Computed values

In2RhLa [Cmcm, #63], structure optimized with r2SCAN, axes chosen so that b > c > a by DFT-r2SCAN => ballistic conductance per unit area across the (001) plane 0.403 ×10¹⁵ S/m², ballistic conductance per unit area across the (100) plane 0.344 ×10¹⁵ S/m², ballistic conductance per unit area across the (010) plane 0.343 ×10¹⁵ S/m², ballistic conductance per unit area across the (110) plane 0.357 ×10¹⁵ S/m², ballistic conductance per unit area across the (101) plane 0.365 ×10¹⁵ S/m², ballistic conductance per unit area across the (011) plane 0.401 ×10¹⁵ S/m²
CsCl-type TlLa [Pm-3m, #221], cell and coordinates from the r²SCAN meta-GGA by DFT-PBEsol => ballistic conductance per unit area across the (001) plane 0.334 ×10¹⁵ S/m², ballistic conductance per unit area across the (110) plane 0.341 ×10¹⁵ S/m², ballistic conductance per unit area across the (111) plane 0.328 ×10¹⁵ S/m²
ReSi [P213, #198], cell and coordinates from the r²SCAN meta-GGA by DFT-PBEsol => ballistic conductance per unit area across the (001) plane 0.584 ×10¹⁵ S/m², ballistic conductance per unit area across the (110) plane 0.560 ×10¹⁵ S/m², ballistic conductance per unit area across the (111) plane 0.575 ×10¹⁵ S/m²
Pt3Nb5O [P63/mcm, #193], cell and coordinates from the r²SCAN meta-GGA by DFT-HSE06 => ballistic conductance per unit area across the (0001) plane 0.468 ×10¹⁵ S/m², ballistic conductance per unit area across the (10-10) plane 0.253 ×10¹⁵ S/m², ballistic conductance per unit area across the (11-20) plane 0.253 ×10¹⁵ S/m², ballistic conductance per unit area across the (10-11) plane 0.417 ×10¹⁵ S/m²